DFT results

In experiments on VN (NaCl type, Fm-3m), the cohesive energy is 6.24 eV per atom. In experiments on VN (cubic, Fm-3m), the density is 6.04 g/cm³. DFT (PBE) predicts that VN in #166 has a density of 6.25 g/cm³, an energy above competing phases of 78 meV/atom, a cohesive energy of 6.42 eV/atom and a states at Fermi level of 0.41 per eV per atom.